Computed values

| formula | symmetry | case | functional | remark | ΔE_sub [eV] |
|---|---|---|---|---|---|
| VMo₃S₈ | Imm2, no. 44 | W replacing Mo (W_Mo) (site 2 of 2), 1 in 6 | SevenNet-0 (machine-learned potential) | doubtful: it includes the strain energy of another functional's geometry | 0.04 |
| CdZnTe2 | R3m | Ga substituting for Cd, 1 in 7 | DFT-PBEsol | doubtful: it includes the strain energy of another functional's geometry | 0.73 |
| NbZr₂Hf₂N₅ | R3m, no. 160 | O replacing N (O_N) (next to 3 Hf and 3 Nb), 1 in 20 | DFT-PBE | - | -1.36 |
| sulvanite-type TaCu₃S₄ | P-43m, no. 215 | Sb replacing S (Sb_S), 1 in 16 | revTPSS | doubtful: it includes the strain energy of another functional's geometry | 2.35 |
| pyrite-type NiS₂ | - | Co replacing Ni (Co_Ni), 1 in 8 | revTPSS | doubtful: it includes the strain energy of another functional's geometry | -0.35 |
| HfTi₂CN₂ | P3m1, no. 156 | Nb replacing Hf (Nb_Hf), 1 in 4 | vdW-DF2 | doubtful: it includes the strain energy of another functional's geometry | 1.08 |
| Ga₃InS₄ | P3m1, no. 156 | Pb replacing In (Pb_In), 1 in 4 | rev-vdW-DF2 | doubtful: it includes the strain energy of another functional's geometry | 1.64 |
| Ge₂Si | Imma, no. 74 | Al replacing Ge (Al_Ge) (next to 4 Ge), 1 in 20 | DFT-PBE | doubtful: it includes the strain energy of another functional's geometry | 0.43 |
| HfZr4N5 | C2/m | O substituting for N (site 1 of 3), 1 in 15 | MACE-MPA-0 (machine-learned potential) | - | -1.59 |
| Cd2GaTaP4 | Pmm2 | Ge substituting for Ga, 1 in 4 | MACE-MPA-0 (machine-learned potential) | - | 0.31 |
| CrH2 | Fm-3m | Hf substituting for Cr, 1 in 8 | revTPSS | not the ground state; doubtful: it includes the strain energy of another functional's geometry | -2.23 |
| Ga₅PAs₄ | Cm, no. 8 | Hg replacing Ga (Hg_Ga) (site 3 of 5), 1 in 15 | DFT (LDA) | doubtful: it includes the strain energy of another functional's geometry | 1.36 |
| CrWS₂Se₂ | P3m1, no. 156 | N replacing S (N_S) (next to 3 Cr), 1 in 8 | DFT (LDA) | doubtful: it includes the strain energy of another functional's geometry | 1.14 |
| Li2AuP | P63/mmc | Cd substituting for Li, 1 in 16 | PET-OMat-S (machine-learned potential) | - | 1.63 |
| InPd₅As | P4/mmm, no. 123 | Pt replacing Pd (Pt_Pd) (12-fold site), 1 in 20 | DFT-PBEsol | - | 0.16 |
| spinel Ga₂ZnO₄ | Fd-3m, no. 227 | Al replacing Zn (Al_Zn), 1 in 4 | DFT-PBEsol | - | -1.42 |
| BC8 C | - | B at a substitutional site (B_C), 1 in 32 | DFT-r2SCAN | - | 1.46 |
| Mo₃KSe₃ | P6₃/m, no. 176 | S replacing Se (S_Se), 1 in 12 | r²SCAN+D3(BJ)-ATM | - | -0.34 |
| anti-Th3P4-type Bi₃La₄ | - | Y replacing La (Y_La), 1 in 16 | DFT (LDA) | - | 0.24 |
| Ge₂SbGaTe₄Se | P3m1, no. 156 | Si replacing Sb (Si_Sb), 1 in 4 | DFT (LDA) | doubtful | 0.55 |
| Ge2PbC3 | P3m1 | Sn substituting for Ge (site 2 of 2), 1 in 8 | vdW-DF-cx | doubtful: it includes the strain energy of another functional's geometry | 0.38 |
| Si₂CGe | P6₃mc, no. 186 | P replacing C (P_C), 1 in 8 | DFT-PBEsol | doubtful | -0.64 |
| WP | I4₁md, no. 109 | S replacing P (S_P), 1 in 18 | DFT-PBE | doubtful: it includes the strain energy of another functional's geometry | 0.99 |
| SrCdF4 | R-3m | Ag substituting for Sr, 1 in 4 | DFT-PBEsol | - | 8.97 |
| GaInBi₂O₆ | R3, no. 146 | Cd replacing Bi (Cd_Bi) (3-fold site), 1 in 6 | PET-MAD-S 1.6 (machine-learned potential) | - | -0.20 |
| SnSi₂CGe₂ | P3m1, no. 156 | Sb replacing Ge (Sb_Ge) (next to 3 Si and 1 Sn), 1 in 8 | DFT (LDA) | - | 1.15 |
| B20 RhGe | P2₁3, no. 198 | Sn replacing Ge (Sn_Ge), 1 in 16 | DFT-r2SCAN | - | 0.25 |
| ZnCl₂ | P4₂/nmc, no. 137 | Sb replacing Zn (Sb_Zn), 1 in 8 | PBE+D3(BJ) | - | 2.76 |
| MAX-phase GaTa₂C | - | N replacing C (N_C), 1 in 8 | DFT-PBEsol | doubtful | -0.57 |
| GeSi₅N₈ | R-3m, no. 166 | Sb replacing Si (Sb_Si) (4-fold site), 1 in 20 | PW91 | doubtful: it includes the strain energy of another functional's geometry | 6.07 |
| Al₅In₂AsSb₆ | P1, no. 1 | Ga replacing Al (Ga_Al) (site 4 of 5), 1 in 10 | DFT-PBEsol | - | 0.03 |
| Al₃P₂As | P3m1, no. 156 | Sb replacing P (Sb_P) (site 4 of 4), 1 in 16 | DFT-PBE | - | 1.37 |